As measured, SnO2 (P42/mnm) has a band gap of 3.6 eV (n-type). At the r²SCANh level, SnO2 in I-42d shows a calculated Eg^dir of 3.670 eV.
According to PBE+D3, ZnSiN₂ in R3m has a V/N of 10.6 Å3/atom.
According to PET-OMAD-S (machine-learned potential), AlMo₃C₂ in P6₃/mmc (-2.4% biaxial strain in the (0001) plane) has a V/N of 11.8 Å3/atom.
According to PBEsol, Y₂PCl₃ in P4/mmm (-3% biaxial strain in the (100) plane) has a density of states N(E) averaged over approximately EF ± 0.2 eV of 0.226 states/eV per atom, a strain-induced change in total energy of 29.84 meV per atom and a mean in-plane stress σ∥ (positive = tensile) of -6.215 GPa.